Computed values

short-circuited TiN(111)/Al$_{0.67}$Sc$_{0.33}$N(0001)/TiN(111) capacitor with a wurtzite film and Ti-terminated electrodes, 8 cation planes thick, ordered alloy with zigzag chains of the rarer cation, rock-salt TiN strained to fit the film, abrupt single-domain model, polarized from bottom to top, with one added N atom in the layer of cation plane 3 from the bottom, one per 55 Å², neutral cell
functional: r2SCAN+rVV10
remark: not checked against measurements; the electrode is strained by up to 5.6%
uncorrected E$_{form}$ of the added N (reference N$_2$, 0 K): 2.07 eV
ΔN$_e$ (Bader, defect to bottom electrode's own atoms): -0.28
excess Bader electron count due to the defect, summed over the top electrode's own atoms: -0.04
Bader charge of the added N: -1.41 e